DFT results

According to OFR2, Cu4AgIn [C2/m] (on the lattice of Au4AgIn) has an average DOS within approximately ±0.2 eV of the Fermi level of 0.353 states/eV per atom. At the AM05 level, SrPt2B2C [I4/mmm] shows an average DOS within approximately ±0.2 eV of the Fermi level of 0.145 states/eV per atom.